Simulation summary

[RPBE] C54 TiSi2 (Fddd), Sn migration by the vacancy mechanism, path: the lowest for long-range travel along one line, on Ti's site, paired with a vacancy of Ti (remark: a rival form or path lies close; not checked against measurements): lowest principal value of the saddle's elastic dipole less the ground state's orientation average (positive if it expands the crystal) = 0.0 eV, middle principal value of the saddle's elastic dipole less the ground state's orientation average (positive if it expands the crystal) = 8.1 eV, highest principal value of the saddle's elastic dipole less the ground state's orientation average (positive if it expands the crystal) = 15.9 eV
[ωB97M-V//ωB97X-D3(BJ)] the gas-phase dissociative ionization e⁻ + Ni(CO)3(PMe3) → Ni(CO)2(PMe3) + CO⁺ + 2 e⁻ (remark: not checked against measurements): thermochemical threshold energy at 0 K = 15.33 eV
[r2SCAN+rVV10] organosilica glass (SiCOH) with Si:CH3 = 3:2 (model composition Si₂₇C₁₈O₄₅H₅₄), reaction Si-O + H2S → Si-SH + H-O of one molecule with one Si-O bond, in the cleavage product of one 1.63 Å bond selected for a low saddle-point energy, between the attacked Si (bonded to 3 O, 1 C) and the leaving O (bonded to 2 Si, bond angle 140°) (remark: the glass is a bond-switching model): distance from the attacked Si to the leaving O = 3.98 Å, distance from the attacked Si to the molecule's S = 2.13 Å, distance from the molecule's S to the transferred H = 3.12 Å, distance from the leaving O to the transferred H = 0.97 Å
[transition-state theory on r2SCAN+rVV10] amorphous SiO₂ with 4.1×10¹⁴ OH/cm², reaction O-H* + Mo(NMe2)4 → O-Mo(NMe2)3* + HNMe2 (Mo(NMe2)4 = tetrakis(dimethylamido)molybdenum) at a full inhibitor layer of (dimethylamino)trimethylsilane (bound by SiMe3(NMe2) + H* → SiC3H9* + C2H7N; 2.8 per nm²), surface cell area 1.45 nm², p = 10 Pa (remark: not checked against measurements; from a constrained structure, not a true saddle; one patch of a glass that a learned potential made; the slab has a lower form; with estimated vibrations): Arrhenius activation energy of the reaction from the adsorbed state (250 °C) = 2.41 eV, log10 of the prefactor of the reaction from the adsorbed state in s⁻¹ (250 °C) = 9.9, log10 of the rate constant of the reaction from the adsorbed state in s⁻¹ (250 °C) = -13.4, log10 of the reverse rate constant in s⁻¹ (250 °C) = 5.4, log10 of the reaction probability per collision (250 °C) = -28.2
[r2SCAN with semicore states] amorphous In-Ga-Zn oxide (In:Ga:Zn = 3:2:1), In atom (bonded to 6 O at 2.05 to 2.39 Å), defect-free, quenched sample 1 (remark: such values missed their lab check, which had only other elements; a learned potential made the glass): quadrupole coupling C_Q of ¹¹⁵In = -221 MHz
[CCSD(T)//ωB97X-D3(BJ)] gaseous Co(O)H, name: hydridooxocobalt (remark: not checked against measurements; an electronic state is unsure): vertical ionization energy = 10.94 eV
[r2SCAN+rVV10//rev-vdW-DF2] AlH₂I adsorbed on NiAl(110) exposing both Al and Ni atoms (remark: the same calculation in rev-vdW-DF2 missed its lab check): adsorption energy (negative if bound) = -2.48 eV, formation energy (against Al(s), HI(g) and H2(g)) = -2.47 eV
[ωB97M(2)//PBE0-D3(BJ)] the gas-phase reaction POCl3 + NH3 → POCl2(NH2) + HCl (remark: not checked against measurements): reaction enthalpy at 298 K = -26.6 kJ/mol
[r2SCAN + defect scattering theory] AlCu₃ (Pmmn), a < b setting (remark: not checked against measurements): residual resistivity per at.% of excess Cu (dilute limit, with Cu on Al's site as the compensating defect) = 2.77 μΩ cm, residual resistivity per at.% of excess Al (dilute limit, with Al on Cu's site as the compensating defect, at the 4e Cu site) = 2.52 μΩ cm
[r²SCAN] rutile SnO2 (P42/mnm), F on O's site next to In on Sn's site, charge 0 (remark: such values missed their lab check): initial-state O 1s binding-energy shift from the perfect crystal (one atom 2.1 Å from the defect's centre) = -0.10 eV, initial-state O 1s binding-energy shift from the perfect crystal (mean over 2 atoms 2.3 Å from the defect's centre) = -0.31 eV, initial-state O 1s binding-energy shift from the perfect crystal (one atom 2.6 Å from the defect's centre) = -0.46 eV, initial-state O 1s binding-energy shift from the perfect crystal (mean over 2 atoms 3.1 Å from the defect's centre) = 0.17 eV, initial-state O 1s binding-energy shift from the perfect crystal (one atom 3.2 Å from the defect's centre, the lower in value of 2 sorts there) = -0.46 eV, initial-state O 1s binding-energy shift from the perfect crystal (mean over 2 atoms 3.2 Å from the defect's centre, the higher in value of 2 sorts there) = 0.09 eV
[r2SCAN on r2SCAN+rVV10 geometries] bare (110)-oriented tungsten surface, adsorbed atomic O, areal coverage of 0.88 per square nanometer: work function with the adsorbate = 4.87 eV
[LAK on r2SCAN geometries] InGaZnO4 (R3m) with Ta on 25% of the Zn sites (3.1×10²¹ cm⁻³), crystal with Ga and Zn in separate layers, periodic array of neutral dopants, at the undoped r2SCAN lattice, site symmetry m, no spin-orbit coupling (remark: not checked against measurements; another form is close in energy, and other methods may prefer it): shift of the conduction band edge on doping (aligned at the host's cores) = -0.136 eV, spectral weight kept by the conduction band edge = 97 %, share of the conduction band edge on Ta = 2.4 %, spin splitting of the conduction band edge (minority minus majority) = 0.093 eV
[CCSD(T)//ωB97X-D3(BJ)] the gas-phase dissociative ionization e⁻ + BBr3(SMe2) → BBr3⁺ + Me2S + 2 e⁻ (remark: not checked against measurements): thermochemical threshold energy at 0 K = 11.30 eV
[PBEsol on rescaled r2SCAN geometries] OsAl (Pm-3m), H migration by the interstitial mechanism (remark: not checked against measurements): migration barrier for diffusion in three dimensions (without zero-point energy) = 0.23 eV, migration barrier for diffusion in three dimensions (with zero-point energy from r2SCAN) = 0.18 eV
[r2SCAN+rVV10 on r2SCAN geometries] bare (-111)-oriented monoclinic HfO₂ surface, one impact of a neutral 25 eV Ar atom, incident along the normal, aimed at a point 0.1 Å from the highest atom, which is O, on a line that passes 0.10 Å from O at the top and 1.82 Å from Hf 0.9 Å below the top, slab at 0 K, at the moment of the greatest force on the projectile (remark: not checked against measurements; one trajectory, not a mean): potential energy (relative to the slab at rest and the projectile far away) = 9.88 eV
[PBEsol (partly with r2SCAN force constants) + T-matrix and Boltzmann transport] α-Al₂O₃ (R-3c), silicon in an interstitial position, defects of charge +4 at 1×10²⁰ cm⁻³, 300 K, single-mode relaxation time approximation, no scattering by free electrons or holes (remark: the same calculation in r2SCAN missed its lab check on dopants that give free carriers; the defect's scattering is probably a little low): phonon frequency (below which 50% of the heat is carried) = 3.8 THz, phonon mean free path (below which 50% of the heat is carried) = 66 nm